CrTi2HfN4 in P2/m, no. 10 by DFT (LDA) -> minimum distance from Cr to its nearest neighbors 2.099 angstrom, d_max from Cr to its first coordination shell 2.107 angstrom
HCrO2 in Pm, no. 6 by DFT-PBEsol -> minimum distance from Cr to its nearest neighbors 1.975 angstrom, d_max from Cr to its first coordination shell 1.982 angstrom
NbMo2CrN4 in P2/m, no. 10 by DFT-PBE -> minimum distance from Cr to its nearest neighbors 2.101 angstrom, d_max from Cr to its first coordination shell 2.117 angstrom
WCr3O12 in Pm, no. 6 by rev-vdW-DF2 -> minimum distance from Cr to its nearest neighbors 1.575 angstrom, d_max from Cr to its first coordination shell 1.597 angstrom